At the DFT-PBE level, LiH2N in Fddd shows a unit-cell edge length a of 6.822 Å, a unit cell dimension b of 7.327 Å and a lattice constant c of 10.53 Å. At the revPBE level, a neutral As antisite on the P site (site 2 of 2) in Ga3P2As in P3m1 (pure-element reservoirs, 24-atom supercell) (remark: doubtful: it includes the strain energy of another functional's geometry) shows a formation energy of 0.31 eV. According to LAK, LiSbS2 in C2/c (remark: doubtful: it includes the strain energy of another functional's geometry) has a ΔEf of -0.73 eV/atom. At the DFT-PBE level, VNbO5 in P2/m shows a ΔEf of -2.45 eV/atom. At the DFT (LDA) level, the (11-20) surface of AlBN2 in R3m (8.6 Å film) shows a calculated minimum direct band gap of 2.606 eV. According to DFT-PBE, a (11-20) film of MgZnO2 (about 8 Å thick ({110} on the underlying cubic axes), with Hg for the outermost Zn) has an electron affinity of 3.19 eV. According to DFT-PBEsol, a neutral native O interstitial in ordered Ge0.25Si0.75O2 in C2 (pure-element reservoirs, 24-atom supercell) has a formation energy of 1.67 eV. According to PBE0@PBE, a sheet of SnPtS4 in C2/m (2 layers) has a calculated minimum direct band gap of 2.753 eV. At the PET-OMat-S (machine-learned potential) level, PbGe5 in C2/m shows a ΔEf of 0.13 eV/atom. At the DFT-PBE level, Sr3SnHfTiO9 in Amm2 (remark: doubtful) shows an effective mass of electrons of 1.95 m₀. According to DFT-PBE, a (001) film of WSi2 (about 8 Å thick, with As for the outermost Si) has a mean nearest-neighbour distance of 2.643 Å, a geometric thickness (center to center of the outermost atoms) of 6.915 Å and a distance from a substituent to the closest unsubstituted atom of the slab of 2.748 Å. At the DFT-PBE level, rock-salt MgS shows a calculated width of the largest electronic gap close to EF of 2.751 eV and a calculated energy gap between occupied and unoccupied states of 2.751 eV. According to DFT (LDA), a 2D slab of NbWTe4 in Pmn2_1 (number of layers: 1) has an energy of cleavage of 0.41 J m⁻². At the DFT-PBEsol level, ordered CrAs0.5Sb0.5(1 0 0) surface in Pmn2_1 (5.5 Å thin film) shows a magnetization M of 1.46 μB per atom. At the DFT-PBEsol level, HfNbS4 in P-3m1 shows a density of states N(E) averaged over approximately EF ± 0.4 eV of 0.342 states/eV per atom. At the PBE+SOC level, NaCl-type LaTe shows a density of states N(E) averaged over approximately EF ± 0.2 eV of 0.725 states/eV per atom and an avg. Fermi velocity vF of 6.102 10⁵ m/s. At the DFT-PBEsol level, ordered Hf0.5Zr0.5O2(1 0 0) surface in Pmmn (5.4 Å thin film) shows an electron affinity of 2.15 eV. According to PBE+D3(BJ), a 2D slab of InS in C2/m (thickness of 5 layers) has a VBM depth below vacuum of 5.59 eV. At the r2SCAN+rVV10 level, a Ru atom occupying an Ir lattice site in A15 Cr3Ir (12.5% Ru-doped) shows a density of states N(E) averaged over approximately EF ± 0.4 eV of 1.306 states/eV per atom. According to SevenNet-l3i5 (machine-learned potential), Sb5As3 in R3m has a ΔEf of 0.00 eV/atom. At the revTPSS level, InAl2PAs2(1 0 0) surface in I-4m2 (4.1 Å thin film) shows a VBM depth below vacuum of 5.31 eV. According to DFT-HSE06, MgTaNbO6 in P-42_1m has a calculated width of the largest electronic gap close to EF of 3.875 eV and a calculated energy gap between occupied and unoccupied states of 3.875 eV. At the DFT-PBEsol level, VMoH(0 1 0) surface in Cm (6.3 Å thin film) shows a work function φ of 4.11 eV. At the PBE+D3(BJ) level, a neutral S vacancy (site 1 of 3) in ZrSSe in P3m1 (36-atom supercell) (remark: doubtful: the moment doesn't fit the electron count, so bands are partly filled on this k-mesh) shows a calculated energy gap between occupied and unoccupied states of 0.000 eV. At the revPBE level, In3Al2GaP3As3(0 1 0) surface in Cm (12.3 Å thin film) shows a VBM depth below vacuum of 5.06 eV. At the PET-OMAD-S (machine-learned potential) level, MoSi3C4(11-20) surface in P3m1 (7.8 Å thin film) shows a surface energy γ of 2.37 J m⁻². According to DFT-PBE, a sheet of WMoTe4 in Pmn21 (2 layers) has a density of states N(E) averaged over approximately EF ± 0.2 eV of 0.237 states/eV per atom. According to PBE+D3(BJ), a 2D slab of vulcanite (CuTe) (thickness of 3 layers) has a work function φ of 4.35 eV. At the EAM (force field) level, TiW(1 0 0) surface in P2_1/m (8.2 Å thin film) shows a surface energy γ of 2.29 J m⁻². At the WC level, a neutral Zn vacancy (site 2 of 2) in MgZn2O3 in C2/m (pure-element reservoirs, 24-atom supercell) shows a formation energy of 4.92 eV. At the DFT-PBEsol level, Si substituting for C in a sheet of C (1 in 32) (remark: doubtful) shows a VBM depth below vacuum of 4.51 eV. At the DFT-r2SCAN level, zinc-blende FeN(1 1 0) surface (10.3 Å thin film) (remark: doubtful: this method may have relaxed the cell to another structure than the given one) shows a surface energy γ of 1.84 J m⁻².